{"compound": "a single Bi adatom on bare GaN(10-10)", "method": "r²SCAN+rVV10", "remark": "this method missed its lab check on metal adatoms", "adsorption energy from the free atom (negative if bound) [eV]": -2.099}
{"compound": "Ge_i near the HfO2/SiO2/Si0.75Ge0.25(001) interface (Si0.75Ge0.25 strained to Si)", "system": "2.3 Å into the amorphous SiO2 from interface 4, the lower (001) face of Si0.75Ge0.25 against SiO2, bonded to 3 O at charge +2, bonded to 1 H + 1 O + 1 Si at charge 0, Fermi level at the VBM of Si0.75Ge0.25, against Ge", "method": "r2SCAN", "remark": "one site in one model; the defect moves or rebonds away from this site; not checked against measurements", "formation energy (charge 0) [eV]": 1.44}
{"compound": "hydroxylated m-HfO2(001) at a bridging OH coverage of 7.6 nm⁻²", "system": "F atom (in C4HF6; bonded to C; F-C 1.36 Å; one of 3 alike) of reacted hexafluorobutadiene (turned into C4HF6 (with H from the slab, on Hf and O)), at a coverage of 0.95/nm²", "method": "PBEsol ΔSCF on r²SCAN+rVV10 geometries", "remark": "its lab check passed, but had no case like this; other products may be lower", "core-level F 1s binding energy (from the vacuum level of the adsorbate-free surface, calibrated to one measured line) [eV]": 692.61}
{"compound": "unsupported 6-cation-layer ZrO2 (-111) slab cleaved from the monoclinic P21/c phase", "system": "2 Zr of the outermost cation layer replaced by Dy, with 1 O vacancy, per 44 Å² cell, no adsorbates", "method": "one-shot HSE06 on r²SCAN+rVV10 orbitals and geometries", "remark": "not checked against measurements", "solution energy (taking up bixbyite Dy2O3 and giving off monoclinic ZrO2) [eV per Dy]": -0.299}